Calculated properties

* WRu$_3$ in Pm$\bar{3}$m, #221, (110)-oriented surface, WRu termination above 2 Ru: DFT-r2SCAN vacuum work function 4.4 eV
* Rh$_2$WO$_6$ in P4$_2$/mnm, #136, (110)-oriented surface, O (out of 3 O) termination above 2 O (out of 3 O) and Rh$_4$W$_2$O$_6$: DFT-r2SCAN vacuum work function 6.2 eV
* β-FeB in Pnma, (001) surface, ending in FeB over FeB: DFT-r2SCAN vacuum work function 4.6 eV; vs experiment: FeB (Pnma): work function 3.6 eV
* Ni$_3$Cu in P$\bar{6}$m2, #187, (10$\bar{1}$1)-oriented surface, Ni termination above Cu: DFT-r2SCAN vacuum work function 4.7 eV
* La$_2$AlSb$_4$ in P$\bar{4}$m2, #115, (100)-oriented surface, LaAlSb$_2$ termination above LaSb$_2$: r²SCAN+rVV10 vacuum work function 4.3 eV
* AuAl in P2$_1$/m, #11, (110)-oriented surface, Al termination above Al and 2 Au: DFT-r2SCAN vacuum work function 4.3 eV
* D022 VPt3 in I4/mmm, (101) surface, ending in Pt over Pt and V: DFT-r2SCAN vacuum work function 5.2 eV
* SrMg2Ag in Cmcm, (001) surface, ending in Mg over SrAg: DFT-r2SCAN vacuum work function 3.3 eV
* YPd3S4 in Pm-3n, (111) surface, ending in Pd3S4 over Y: DFT-r2SCAN vacuum work function 5.2 eV
* HoIn$_3$ in Pm$\bar{3}$m, #221, (110)-oriented surface, HoIn termination above 2 In: DFT-r2SCAN vacuum work function 3.5 eV
* SrCa$_2$LaTe$_4$ in P2/m, #10, (10$\bar{1}$)-oriented surface, SrCaTe$_2$ termination above CaLaTe$_2$: r²SCAN+rVV10 vacuum work function 2.6 eV
* Zr$_5$In$_2$C$_3$ in R$\bar{3}$m, #166, (01$\bar{1}$2)-oriented surface, In termination above Zr, Zr, C and ZrC: DFT-r2SCAN vacuum work function 3.6 eV
* LaCo3Ga2 in P6/mmm, (10-10) surface, ending in half a plane of Co over Co: DFT-r2SCAN vacuum work function 3.6 eV
* Nb$_3$Al$_2$N in P4$_1$32, #213, (111)-oriented surface, Nb$_2$N (out of Nb$_3$N) termination above Al: DFT-r2SCAN vacuum work function 3.8 eV
* anti-CdI2-type Ti$_2$O, (10$\bar{1}$0)-oriented surface, a half-occupied layer of O termination above Ti: DFT-r2SCAN vacuum work function 4.1 eV
* Y$_4$InS$_2$ in Cmcm, #63, (001)-oriented surface, Y termination above S, Y and S: r²SCAN+rVV10 vacuum work function 2.9 eV